compound, system, functional, remark, "ΔG of adsorption at 200 °C and a pressure of 10 Pa, harmonic adsorbate model [eV]", "ΔG of adsorption at 300 °C and a pressure of 10 Pa, harmonic adsorbate model [eV]", "ΔG of adsorption at 400 °C and a pressure of 10 Pa, harmonic adsorbate model [eV]"
SiO adsorbate on Rh(211), -, r²SCAN+rVV10//rev-vdW-DF2, the same calculation in rev-vdW-DF2 missed its lab check on binding energies; the slab's lower magnetic state isn't used, -3.37, -3.12, -2.87
chd adsorbed on Si-terminated tetragonal WSi2(112), "chd: 1,3-cyclohexadiene", rev-vdW-DF2, this method missed its lab check on binding energies, -0.70, -0.41, -0.12
HBr adsorbate on an ε-TaN(10-11) slab with N termination, -, optB88-vdW//rev-vdW-DF2, the same calculation in rev-vdW-DF2 missed its lab check on binding energies, 0.18, 0.40, 0.61
CH3 adsorbate on the Al/Co-terminated CoAl(110) facet, -, rev-vdW-DF2, this method missed its lab check on binding energies, -1.08, -0.83, -0.59
Zn(C2H5)(dmap) adsorbed on Ni(111), dmap: 1-dimethylamino-2-propoxide, optB88-vdW//rev-vdW-DF2, the same calculation in rev-vdW-DF2 missed its lab check on binding energies, -0.96, -0.66, -0.36
HI/CoSi2(111) (Si-terminated), -, rev-vdW-DF2, "this method missed its lab check on binding energies; some starts fell apart, so it may be short-lived", 0.75, 0.96, 1.17
RuO2 adsorbed on Ru(0001), -, optB88-vdW//rev-vdW-DF2, the same calculation in rev-vdW-DF2 missed its lab check on binding energies, -3.56, -3.28, -3.00
AlCpI2 adsorbed on Al/Ni-terminated NiAl(110), -, r²SCAN+rVV10//rev-vdW-DF2, "the same calculation in rev-vdW-DF2 missed its lab check on binding energies; some starts fell apart, so it may be short-lived", -0.64, -0.37, -0.11
CHCCCH adsorbate on Mo(321), -, RPBE//rev-vdW-DF2, the same calculation in rev-vdW-DF2 missed its lab check on binding energies, -3.16, -2.87, -2.59
cyclo[CH(SiH3)CHCHCHCH] adsorbed on Ni-terminated δ-Ni2Si(100) (axes b < a < c), -, optB88-vdW//rev-vdW-DF2, the same calculation in rev-vdW-DF2 missed its lab check on binding energies, -1.38, -1.07, -0.76
TiCl4 adsorbate on (021)-oriented C49 TiSi2 terminated by its Si plane (lattice constants a < c < b), -, rev-vdW-DF2, this method missed its lab check on binding energies, 0.74, 0.97, 1.19
cyclo[C(CH3)CH2CH2CH2CH](ads) on Pt(111), -, optB88-vdW//rev-vdW-DF2, the same calculation in rev-vdW-DF2 missed its lab check on binding energies, -0.20, 0.09, 0.38
SiCl2I2 adsorbed on Mo/Si-terminated tetragonal MoSi2(110), -, rev-vdW-DF2, this method missed its lab check on binding energies, -1.43, -1.16, -0.90
HCHO adsorbed on Si-terminated Mo5Si3(110), -, r²SCAN+rVV10//rev-vdW-DF2, the same calculation in rev-vdW-DF2 missed its lab check on binding energies, -0.74, -0.47, -0.20
SiCl2 adsorbate on a Ni/Si-terminated NiSi(010) slab (bulk axes b < a < c), -, optB88-vdW//rev-vdW-DF2, the same calculation in rev-vdW-DF2 missed its lab check on binding energies, -1.27, -1.00, -0.74
SiH(CH3)3 adsorbate on Cu(111), -, r²SCAN+rVV10//rev-vdW-DF2, the same calculation in rev-vdW-DF2 missed its lab check on binding energies, 0.41, 0.64, 0.85